Simulation summary

We ran PBEsol on Cl_Se (next to 3 Pb and 3 Sn) in Pb2 S2 Se1 Sn1 (space group P1, no. 1) (1 out of 6) (remark: doubtful) and found that its substitution energy is -0.3 eV.
We ran r2SCAN on S_N in N1 Nb1 O2 Sr1 (space group Ima2, no. 46) (1 out of 6) and found that its substitution energy is 0.7 eV.
When In substituting for Hg in Cu2HgSiSeTe3 (space group Cm) (1 in 4) is calculated with r²SCAN+D4, the substitution energy is 0.1 eV.
When Zn substituting for Ni (next to 4 Fe, 6 Ni and 2 Pd) in Fe2Pt2PdNi3 (space group P4mm) (1 in 12) is calculated with PBEsol, the substitution energy is -0.2 eV.
When Au_Zn in C1 La1 Zn1 (space group C2/m, no. 12) (1 out of 8) is calculated with vdW-DF-C09 (remark: doubtful: it includes the strain energy of another functional's geometry), the substitution energy is -0.7 eV.
We ran PET-OMat-S (machine-learned potential) on Hg_Ag in Ag1 C1 N1 S1 (space group Pnnm, no. 58) (1 out of 8) and found that its substitution energy is 0.7 eV.
We ran PET-OMat-S (machine-learned potential) on Ir substituting for Co in Heusler TiCo2Al (space group Fm-3m) (1 in 16) and found that its substitution energy is -0.7 eV.
When Mg substituting for Li in K5LiSb2 (space group R-3m) (1 in 4) is calculated with LDA (remark: doubtful: it includes the strain energy of another functional's geometry), the substitution energy is 1.0 eV.
We ran PBEsol on Zn_Nb in wolframite-type InNbO₄ (1 out of 4) and found that its substitution energy is 10.9 eV.
When Rh_Sc in ScAlO₃ perovskite (1 out of 8) is calculated with PBEsol, the substitution energy is 8.4 eV.
We ran SevenNet-0 (machine-learned potential) on Ag_Pt in In1 La1 Pd1 Pt1 (space group P-6m2, no. 187) (1 out of 8) and found that its substitution energy is 1.1 eV.
We ran PBEsol on H_O (5-fold site) in Al2 Ba1 O4 (space group P6₃22, no. 182) (1 out of 24) and found that its substitution energy is 6.2 eV.
When Ta_Mo in scheelite-type SrMoO₄ (1 out of 4) is calculated with r2SCAN (remark: doubtful), the substitution energy is 0.2 eV.
When B_C in C6 Cr23 (space group Fm-3m, no. 225) (1 out of 6) is calculated with SevenNet-0 (machine-learned potential), the substitution energy is -0.2 eV.
We ran HSE06 on Hf_Sc in Bi1 O4 Sc1 (space group Cmmm, no. 65) (1 out of 4) and found that its substitution energy is -0.9 eV.
When vanadium on the Si site in reidite (ZrSiO₄) (space group I4₁/a, no. 88) (1 out of 4) is calculated with PBEsol, the substitution energy is 1.6 eV.
We ran HSE06 on Sb_S (site 3 of 6) in Hg2 S3 Te1 Zn2 (space group Pm, no. 6) (1 out of 12) (remark: doubtful) and found that its substitution energy is 1.7 eV.
We ran r²SCAN+rVV10 on Te substituting for Bi in Cs2LiBi (space group Cmcm) (1 in 8) and found that its substitution energy is -0.9 eV.
When Te_P (6-fold site) in In2 P1 Sb1 (space group P-1, no. 2) (1 out of 9) is calculated with PBEsol, the substitution energy is -0.4 eV.
We ran LDA on P_C (next to 3 Hf and 3 Zr) in C2 Hf2 N3 Zr3 (space group R3m, no. 160) (1 out of 8) (remark: doubtful: it includes the strain energy of another functional's geometry) and found that its substitution energy is 1.0 eV.
We ran PBEsol on Sn_Bi (3-fold site) in Bi2 O1 S2 (space group Cmc2₁, no. 36) (1 out of 12) and found that its substitution energy is 0.5 eV.
When Ti_Al in Al2 Pd1 (space group Fm-3m, no. 225) (1 out of 32) is calculated with PBEsol (remark: doubtful), the substitution energy is 0.8 eV.
When Co substituting for Hg in Cu2HgSnTe4 (space group I-42m) (1 in 4) is calculated with MACE-MPA-0 (machine-learned potential), the substitution energy is 0.7 eV.
We ran PBEsol on In_Ti in L12 TiPt₃ (1 out of 8) (remark: doubtful) and found that its substitution energy is 1.4 eV.